We ran HSE06 + one-dimensional multiphonon theory on interstitial Cd (Cd_{i}) in diamond cubic elemental silicon [Fd-3m] (total magnetization (μB): 1 for q = +1, 0 for q = 0, metastable minimum for q = +1) (remark: one charge is never the lowest (negative U); one vibration describes it poorly; such values missed their lab check badly, and real capture can be far faster) and found that its direct multiphonon-emission cross section for valence-band hole capture at 300 K, q = 0 is 1.7e-17 cm², its direct multiphonon-emission cross section for valence-band hole capture at 150 K, q = 0 is 5e-20 cm², its direct multiphonon-emission cross section for valence-band hole capture at 450 K, q = 0 is 9.9e-17 cm², its direct multiphonon rate coefficient for hole capture at T = 300 K into the defect with initial charge q = 0 is 2.6e-10 cm³/s and its thermal activation energy of σp near 300 K, hole capture by the defect in charge state 0 is 0.14 eV.
We ran r²SCAN on r²SCAN+rVV10 geometries on a surface Ti atom (bonded to 8 Si, and to C of the adsorbate; 0.1 Å below the adsorbate-free surface's top heavy atom) beside reacted GaMe3 (split into C2H6Ga (on Si and Ti) and CH3 (on Si and Ti)) on clean (001)-oriented C54 TiSi2 surface (0.64 nm⁻² coverage) (remark: the thin slab distorts; the surface is metastable, as it has a lower form; other products may be lower) and found that its ground-state q_Bader(Ti) is 1.21 e and its net Bader charge of the core-ionized titanium atom, core-hole charge included is 0.81 e.
We ran ωB97M-V//ωB97X-D3(BJ) on the gas-phase dissociative electron attachment e⁻ + BMe2(NEtMe) → BMe2⁻ + NEtMe (remark: not checked against measurements) and found that its thermochemical reaction threshold ΔE(0 K) is 5.23 eV.
We ran HSE06 on r²SCAN geometries on a Zn atom (bonded to 4 O; 3.43 Å from the defect) at an O vacancy holding two H (charge +2; as one H on metal and a hydroxyl; the missing O was bonded to 1 Ga and 2 Zn; nearest metals Ga at 1.8 Å, Zn at 1.9 Å, Zn at 2.9 Å, Ga at 3.3 Å and Zn at 3.4 Å) in amorphous In-Ga-Zn oxide (In:Ga:Zn = 1:1:4) (remark: such values missed their lab check; a learned potential made the glass) and found that its nuclear quadrupole coupling constant C_Q of ⁶⁷Zn is -17.5 MHz.
We ran rev-vdW-DF2 on the loss of one Cl atom from adsorbed SiCl3 to the Ni(111) surface, leaving SiCl2* and Cl* and found that its TS Si···Cl distance (bond cleavage) is 2.41 angstrom, its TS imaginary mode frequency with a frozen slab (absolute value) is 46 cm-1, its q_Bader(ads) at the TS is -0.20 e and its ΔZPE‡ (forward) is -0.01 eV.
When SiI4 adsorbed at the fluorinated (-111) face of monoclinic HfO2, 18.3 F per square nanometre (adsorbed as the whole molecule, 0.76 per square nanometre) is calculated with r²SCAN+rVV10 (remark: the surface is metastable, as it has a lower form), the Bader net charge on the adsorbed molecule or its fragments is 0.09 e and the adsorbate-induced shift of the vacuum level is -0.21 eV.
When an In atom (with a share of the trapped electrons; neighbours O at 2.08, 2.26, 2.30 and 2.30 Å; nearest metal Zn at 2.89 Å; 1.92 Å from the defect) at an O vacancy (charge 0; the missing O was bonded to 2 In and 1 Zn; nearest metals In at 1.7 Å, Zn at 1.8 Å, In at 1.9 Å, In at 3.3 Å and Zn at 3.3 Å) in a-InGaZnO (In:Ga:Zn = 3:1:1) is calculated with LAK ΔSCF on r²SCAN geometries (remark: not checked against measurements; a learned potential made the glass; it may ionize in a larger cell; includes a lasting rearrangement of the glass), the In 3d XPS binding energy shift vs. the mean over In atoms in the defect-free film is -0.82 eV.
When Cu substituting for Sc at the coincidence interface of Al3Sc(111) with Ti-terminated TiN(111) (one solute atom per 0.87 nm², matched at 1:4 surface cells, rotated by 0°, TiN strained by -3.4% and -3.4%) is calculated with r2SCAN meta-GGA (remark: not checked against measurements; an idealized interface, with no sites tried inside the TiN), the segregation energy at the most stable site, relative to a substitutional site in bulk Al3Sc (negative = favorable segregation) is -1.23 eV.
We ran harmonic transition-state theory on RPBE//rev-vdW-DF2 on the reaction Ti(N(CH3)2)2Cl2* + H* → Ti(N(CH3)2)2Cl* + HCl* on Al-terminated Al3Ti(110) and found that its lg(kf/s⁻¹) at 200 °C, site-normalised, unit coverages is -3.2, its lg(kf/s⁻¹) at 300 °C, site-normalised, unit coverages is -0.2, its lg(kf/s⁻¹) at 400 °C, site-normalised, unit coverages is 1.8 and its log10 of the reverse rate constant in s⁻¹ at 300 °C, per site at unit coverages is 4.4.
When an O atom (neighbours Zn at 1.96 Å (which has 4 O), Zn at 1.98 Å (4 O), In at 2.05 Å (4 O); 2.93 Å from the defect) at an O vacancy (charge +2; the missing O was bonded to 1 In and 2 Zn; nearest metals Zn at 1.9 Å, Zn at 2.3 Å, In at 2.4 Å, Zn at 3.3 Å and In at 3.3 Å) in amorphous InGaZnO4 generated with a cooling rate of 270 K/ps (spectral broadening 1 eV, measured ZnO peak used as the energy calibration standard) is calculated with LAK with a full core hole on r²SCAN geometries (remark: such values missed their lab check; a learned potential made the glass), the oxygen K-edge photoabsorption onset (defined by σ reaching 0.25 Mb) is 530.06 eV, the O K-edge absorption centroid position in the 528–548 eV window is 538.55 eV, the O K-edge XANES peak energy (peak 1 of 5) is 530.5 eV, the O K-edge absorption peak energy (2nd of 5 peaks) is 533.2 eV, the position of the 3rd of 5 oxygen K-edge X-ray absorption peaks is 536.8 eV and the photon energy of the 4th of 5 absorption maxima at the oxygen K edge is 542.4 eV.
We ran PBE0-D3(BJ)//ωB97X-D3(BJ) on the gas-phase adduct of SiH2Cl2 with N2H4 preceding protonolysis to SiH2ClNHNH2 and HCl (2S+1 = 1) (remark: not checked against measurements) and found that its H − H(separated reactants) at 298 K is -28.9 kJ mol⁻¹.
We ran PBEsol + Boltzmann transport with a constant mean free path on AuCa [Cmcm] (r2SCAN-optimized geometry with lattice parameters a < c < b) (remark: not checked against measurements) and found that its transverse orbital magnetoresistance Δρ/ρ at Bλ = 100 T nm (averaged over three axes) is 1.1 %, its transverse orbital magnetoresistance Δρ/ρ at Bλ = 1000 T nm (averaged over three axes) is 35 %, its orbital LMR at B × MFP = 100 T nm (mean of three axes) is 0.47 % and its orbital LMR at B × MFP = 1000 T nm (mean of three axes) is 14 %.
When *CH3NCH + *O → *CH3NC + *OH on Mo(111) is calculated with r²SCAN+rVV10//rev-vdW-DF2 (remark: not checked against measurements), the reaction energy with each species adsorbed separately is 0.22 eV.
We ran r²SCAN+rVV10 on the ligand transfer F* + AlCl3 → Cl* + AlFCl2, which hands Cl to a top Zr atom (originally bonded to 5 F and 3 O) on fluorine-terminated m-ZrO2(-111) with a F surface density of 18.0 nm⁻² (A = 1.33 nm² per surface cell) (remark: this method missed its lab check on barriers; a higher saddle may lie on the way; the starting site has a lower form; the surface is metastable, as it has a lower form) and found that its activation barrier relative to the adsorbed state is 0.70 eV, its saddle-point energy relative to the separated reactants is -0.80 eV, its activation energy of the reverse reaction, measured from the adsorbed products is 0.01 eV and its overall barrier height with desorption, max(Ej − Ei) for state j after state i is 1.67 eV.
We ran r²SCAN+rVV10 with PBEsol's Born charges and ε∞ on oxygen-deficient Ga-doped rutile TiO2 (2 Ti-site Ga and 1 O vacancy in 8 f.u.) (fully strained single-domain (101) epilayer on RuO2, lowest-energy configuration sampled, SG P1, axes as in ideal rutile, at 0 K and constant strain) (remark: this method missed its lab check; for one orientation of the dopants; undoped rutile TiO2 comes out much too soft) and found that its out-of-plane dielectric constant between fields of ±1 MV/cm is 74.6, its induced OOP polarization at 1 MV/cm (dielectrically stiffer sense) is 6.17 μC/cm2 and its energy stored per unit volume at a through-thickness field of 1 MV/cm of the stiffer polarity is 3.03 J/cm³.
We ran PBEsol ΔSCF on r²SCAN+rVV10 geometries on a C atom (in C10H24MoN3; bonded to 3 H and N; one of 2 alike) of the adsorbed product of the step N-H* + Mo(NtBu)2(NMe2)2 → N-Mo(NtBu)2(NMe2)* + HNMe2 on Si3N4(0001) (β phase, NH2: 6.0 nm⁻², NH: 6.0 nm⁻²) (0.67 nm⁻² coverage) (remark: not checked against measurements; the product may have lower forms) and found that its core-level C 1s binding-energy shift (relative to C bonded to 3 H and N in gaseous Mo(NtBu)2(NMe2)2) is -1.04 eV.
When the reaction Pt(C2H4)(CO)3(g) + e⁻ → Pt(C2H4)(CO)2⁻(g) + CO(g) is calculated with B2GP-PLYP-D3(BJ)//ωB97X-D3(BJ) (remark: not checked against measurements), the thermochemical reaction threshold ΔE(0 K) is -0.10 eV.
We ran r2SCAN meta-GGA on an Y dopant on a Si site (Y_{Si}) in 4H-carborundum (site 2a, first coordination shell 4 × C, average site–C distance 1.88 Å) and found that its Bader charge on Y for defect charge state q = +1 is 1.86 e, its Bader charge on Y for defect charge state q = 0 is 1.83 e and its Bader charge on Y for defect charge state q = -1 is 1.82 e.
When O-deficient orthorhombic Pca2_1 ZrO2 with uncompensated vacancies on 3.12% of the O sites (stress-free conditions, Zr32O62 computational cell, concerted polarization reversal of the whole cell via the tetragonal state) is calculated with DFT (PBEsol) (remark: the same calculation in r2SCAN+rVV10 missed its lab check; real films switch at far lower fields), the homogeneous-switching coercive field from the path's steepest slope, forward is 11.4 MV/cm and the intrinsic coercive field from the maximum slope of the switching path, backward is 11.7 MV/cm.
When the reaction Ga-O + H2O → Ga-OH + H-O of one molecule with one Ga-O bond in non-crystalline Ga2O3 (one bond chosen as representative, 1.84 Å long, coordination 5 O at the attacked Ga and 3 Ga at the leaving O, angles to the bond at that O 99° and 129°) is calculated with r²SCAN+rVV10 (remark: this method missed its lab check on reaction energies; a learned potential made the glass; other bonds change too; the search is unsure in glasses with a metal; the attacked bond doesn't fully break), the energy of the product minus that of the free molecule plus the empty glass is -0.44 eV.
When the reaction Ir(CH2CHCHCH2)(Cp)* + O* → Ir(CH2CHCCH2)(Cp)* + OH* on Ir(111) is calculated with harmonic transition-state theory on rev-vdW-DF2 (remark: this method missed its lab check on barriers; a lower path, on which other bonds change too, may exist; no saddle was found on the path), the lg(kf/s⁻¹) at 200 °C, site-normalised, unit coverages is 8.9, the lg(kf/s⁻¹) at 300 °C, site-normalised, unit coverages is 9.8, the lg(kf/s⁻¹) at 400 °C, site-normalised, unit coverages is 10.5 and the log10 of the reverse rate constant in s⁻¹ at 300 °C, per site at unit coverages is -15.8.
When Au2TiAl [Fm-3m] is calculated with RPBE (remark: not checked against measurements; the lattice has imaginary phonons at 295 K in one or more functionals), the Fermi surface area (both spin channels included) is 23.1 Å⁻², the Fermi velocity averaged over the Fermi surface is 5.14 ×10⁵ m/s and the Fermi-level DOS per atom is 0.521 states/(eV atom).
We ran PBE0-D3(BJ)//ωB97X-D3(BJ) on the OH⁺ + CrO2 + 2e⁻ fragmentation channel of gas-phase CrO2(OH) under electron impact (remark: not checked against measurements; the double hybrid and the other functionals disagree) and found that its thermochemical reaction threshold ΔE(0 K) is 16.78 eV.
We ran PBE0-D3(BJ)//ωB97X-D3(BJ) on the gas-phase dissociative electron attachment e⁻ + B(CH2SiMe3)Cl2 → BCl2⁻ + CH2SiMe3 (remark: not checked against measurements) and found that its thermochemical reaction threshold ΔE(0 K) is 3.38 eV.